Compound  Space group  Case  Theory  Result  experiment
ordered Ga0.2Al0.8N  Imm2  carbon-for-nitrogen substitution (C_{N}) (next to 2 Al and 2 Ga), 10% C  DFT (PBEsol)  length of lattice vector a 3.087 angstrom; cell length b 15.66 angstrom; unit cell dimension c 4.472 angstrom; average bond length at the dopant site (4 nearest neighbors) 1.967 angstrom; change in average atomic volume 1.482 %  -
rock-salt magnesium selenide  -  -  r2SCAN meta-GGA  length of lattice vector a 5.464 angstrom  a = 5.46 Å (rock salt, 300 K, X-ray diffraction)
PtMg2Li  Fm-3m  -  DFT (PBEsol)  length of lattice vector a 6.366 angstrom; D_calc 6.454 g/cm3; average nearest-neighbor distance 2.756 angstrom; minimum atomic pair distance r_min 2.756 angstrom  -
CaFe2PAs  I4mm  -  DFT (PBE)  length of lattice vector a 3.898 angstrom; unit cell dimension c 10.23 angstrom  -